DFT results

Mg at the Σ3 (111)[1-10] symmetric tilt grain boundary in bcc W (1.44 solute atoms per nm²) was studied in RPBE (remark: the same calculation in r2SCAN missed its lab check), where its ΔE_seg of the lowest-energy segregation site vs. the most stable bulk W site (negative = favourable) equals -0.67 eV.